nitrogen substituting for oxygen in amorphous indium zinc oxide with In:Zn = 1:1, former O site (4 × In, originally 2.10, 2.14, 2.17, 2.18 Å), EF at CB edge, vs. 1/2 N2 and 1/2 O2 by DFT-r2SCAN (remark: a learned potential made the glass; not checked against measurements, and a related check on crystals missed; one site in one model) => E_f (q = +1) 4.87 eV, E_f (q = -1) 4.35 eV
non-crystalline Ga2O3, O atom (bonded to 3 Ga at 1.83 to 1.98 Å) (the higher in coupling of 2 such), sample 1, generated by quenching, no defect introduced by r2SCAN with semicore states (remark: such values missed their lab check; a learned potential made the glass) => C_Q(¹⁷O) 5.99 MHz
the reaction Ru(CH2CHCHCH2)(CO)3(g) + 4 NH3(g) → Ru(s) + 4 HCN(g) + 3 CO(g) + 7 H2(g) by r2SCAN+rVV10//rev-vdW-DF2 (remark: this method missed its lab check, putting depositions too far uphill) => ΔE_elec of reaction 12.02 eV, ΔrG at 200 °C, pi = 1 bar for every gas 4.48 eV, ΔrG at 300 °C, pi = 1 bar for every gas 3.28 eV, ΔrG at 400 °C, pi = 1 bar for every gas 2.06 eV
amorphous HfO2 with 6.7×10¹⁴ OH/cm², pentakis(dimethylamido)tantalum adsorbed, 1.19 nm² slab cell, gas phase at 10 Pa by transition-state theory on rev-vdW-DF2//r2SCAN+rVV10 (remark: not checked against measurements; a lower, reacted state exists; one patch of a glass that a learned potential made) => log10 of the equilibrium fractional coverage by the intact molecule at 250 °C, ignoring reactions -6.4
Mo–O bond-breaking reaction of the MoO3 model cluster MoO2(OH)-OMoO2OH with HO2⁻ (O–O bond retained) in water, 3 additional explicit water molecules, 1 M etchant, pathway in which the metal first binds the incoming group by r2SCAN-D4/SMD//B3LYP-D4 (remark: this method missed its lab check; the change with temperature is unreliable; the vibrations don't confirm a saddle; the metal has fewer neighbors than in many solids, so may react far more easily than its film; the metal may hold too few waters; ωB97M-V's barriers on metals are below measured ones; forms with a further bridge, which can be much lower, were left out) => log10 of the per-bond transition state theory rate in s⁻¹ at 80 °C in 1 M etchant 5.6
ditantalum nitride (space group P-31m), V_N–O complex, minimum-energy site among the crystallographically distinct N positions by PBEsol on rescaled r2SCAN geometries (remark: not checked against measurements) => log10 of the vacancy concentration per host atom required to trap 50% of the O at 100 °C -25.2, log10 of the vacancy concentration per host atom required to trap 50% of the O at 400 °C -14.3, log10 of the vacancy concentration per host atom required to trap 50% of the O at 800 °C -9.2
initially bare monoclinic ZrO2(-111), after replacing 1.5 O per nm² by S, reaction O(surface) + 1/2 S2(g) → S(surface) + 1/2 O2(g), 1.33 nm² cell by rev-vdW-DF2//r2SCAN+rVV10 (remark: not checked against measurements) => mean ΔE_rxn from zero up to this coverage 1.37 eV
low quartz (silicon dioxide), Ge(i) diffusion, path: the lowest for long-range travel along one line, charge +2 by DFT-PBEsol (remark: not checked against measurements) => migration energy barrier 0.15 eV, migration volume (positive if pressure raises the barrier) -0.4 Å³, rate of change of the diffusion barrier with equibiaxial tensile strain in the (001) plane 0 meV/%, smallest signed change in migration barrier per unit tensile strain over all orientations, uniaxial stress along [100] -34 meV/%, largest (most positive) strain coefficient of the migration energy among orientations, under uniaxial tension along [100] 18 meV/%
gaseous Ru(Me-amd)2⁺, doublet, cation of: bis(N,N'-dimethylacetamidinato)ruthenium by ωB97X-D3(BJ) (remark: a ground state's spin is unsure) => zero-point energy 7.227 eV
the gas-phase reaction V(NEtMe)4 + H2O → V(NEtMe)3(OH) + HNEtMe by transition-state theory on r2SCAN-D4//PBE0-D3(BJ) (remark: not checked against measurements; the barrier from the reactants' complex may be much higher) => common logarithm of the pseudo-unimolecular rate constant in s⁻¹ at 200 °C with the co-reactant at 100 Pa 0.3, common logarithm of the pseudo-unimolecular rate constant in s⁻¹ at 300 °C with the co-reactant at 100 Pa 0.4, common logarithm of the pseudo-unimolecular rate constant in s⁻¹ at 400 °C with the co-reactant at 100 Pa 0.6
sulfur atom bound to the bare iridium(111) surface, coverage of 0.98 nm⁻² by vdW-DF2 => d_min(S_ads-Ir_surf) 2.36 Å
C (space group Fd-3m), interstitial As, charge +1, 2 unpaired electrons, no free-carrier scattering by PBEsol (partly with r2SCAN force constants) + T-matrix and Boltzmann transport (remark: the same calculation in r2SCAN missed its lab check on dopants that give free carriers; leaves out scattering by the defect's spin or reorientation; rough, as it's largely extrapolated to long waves; from a small supercell, whose images affect the defect strongly) => kL (300 K, defect conc. 1e21 cm⁻³) 112 W/mK